When polar orthorhombic (Pca21) HfO2 with Y on 6.25% of the cation sites and P on 6.25% of the cation sites (stress-free, one quasi-random Hf28Y2P2O64 cell) is calculated with LDA (remark: not checked against measurements), the BH is 192 GPa and the Hill shear modulus, GH is 73 GPa.

When monoclinic Hf0.5Zr0.5O2 (P21/c) alloyed with Mg and Nb at 6.25% and 12.5% of the metal sites, respectively (stress-free, one quasi-random Hf13Zr13Nb4Mg2O64 cell) is calculated with r²SCAN+rVV10 (remark: not checked against measurements), the BH is 175 GPa and the Hill shear modulus, GH is 94 GPa.

We ran r2SCAN on the polar Pca2₁ phase of ZrO2 with 6.25 cat.% Y and H on 3.12% of anion sites (stress-free, one quasi-random Zr30Y2O62H2 cell) (remark: not checked against measurements) and found that its BH is 200 GPa and its Hill shear modulus, GH is 101 GPa.

We ran LDA on polar orthorhombic (Pca21) ZrO2 with N on 1.56% of the anion sites and H on 1.56% of the anion sites (stress-free, Zr32O62NH cell) (remark: not checked against measurements) and found that its BH is 226 GPa and its Hill shear modulus, GH is 109 GPa.

When ferroelectric orthorhombic Hf0.5Zr0.5O2 (space group Pca21) with 1.56% of the anion sites occupied by Se (stress-free, one quasi-random Hf16Zr16O63Se cell) is calculated with r2SCAN (remark: not checked against measurements), the BH is 208 GPa and the Hill shear modulus, GH is 106 GPa.

We ran r²SCAN+rVV10 on Ga,Sc-codoped m-Hf0.5Zr0.5O2 (P21/c), 3.12% Ga and 3.12% Sc per cation site, compensating V_O on 1.56% of O sites (stress-free, one quasi-random Hf15Zr15GaScO63 cell) (remark: not checked against measurements) and found that its BH is 189 GPa and its Hill shear modulus, GH is 95 GPa.

When Pca2₁ Hf0.5Zr0.5O2 with 18.8% Tb on cation sites, compensated by vacancies on 4.69% of O sites (stress-free, one quasi-random Hf13Zr13Tb6O61 cell) is calculated with PBEsol (remark: not checked against measurements; the polar phase is strongly distorted; a more distorted form of the stress-free polar phase is lower), the BH is 190 GPa and the Hill shear modulus, GH is 76 GPa.

When polar o-HfO2 co-doped on the cation sublattice with Ba (3.12%) and Ta (6.25%) (stress-free, one quasi-random Hf29Ta2BaO64 cell) is calculated with HSE06 (remark: not checked against measurements), the BH is 203 GPa and the Hill shear modulus, GH is 109 GPa.

When monoclinic Hf0.5Zr0.5O2, space group P21/c, doped with thulium (12.5% of cation sites) and containing 3.12% compensating oxygen vacancies (stress-free, one quasi-random Hf14Zr14Tm4O62 cell) is calculated with r²SCAN+rVV10 (remark: not checked against measurements), the BH is 185 GPa and the Hill shear modulus, GH is 90 GPa.

When polar o-HfO2 co-doped on the cation sublattice with Al (6.25%) and W (3.12%) (stress-free, one quasi-random Hf29Al2WO64 cell) is calculated with r²SCAN+rVV10 (remark: not checked against measurements; uncertain, as one strain is very soft), the BH is 202 GPa and the Hill shear modulus, GH is 110 GPa.

When the polar Pca2₁ phase of ZrO2 with 3.12 cat.% La and H on 1.56% of anion sites (stress-free, one quasi-random Zr31LaO63H cell) is calculated with HSE06 (remark: not checked against measurements), the BH is 202 GPa and the Hill shear modulus, GH is 105 GPa.

We ran r2SCAN on polar o-HfO2 co-doped on the cation sublattice with Si (6.25%) and Sn (6.25%) (stress-free, one quasi-random Hf28Si2Sn2O64 cell) (remark: not checked against measurements; the polar phase is strongly distorted; uncertain, as one strain is very soft) and found that its BH is 147 GPa and its Hill shear modulus, GH is 63 GPa.

When Pca2₁ Hf0.25Zr0.75O2 with 6.25% Sr on cation sites, compensated by vacancies on 3.12% of O sites (stress-free, one quasi-random Zr23Hf7Sr2O62 cell) is calculated with LDA (remark: not checked against measurements), the BH is 205 GPa and the Hill shear modulus, GH is 96 GPa.

We ran PBEsol on Pca2₁ HfO2 with 6.25% Ag on cation sites, compensated by vacancies on 4.69% of O sites (stress-free, one quasi-random Hf30Ag2O61 cell) (remark: not checked against measurements; uncertain, as one strain is very soft) and found that its BH is 198 GPa and its Hill shear modulus, GH is 83 GPa.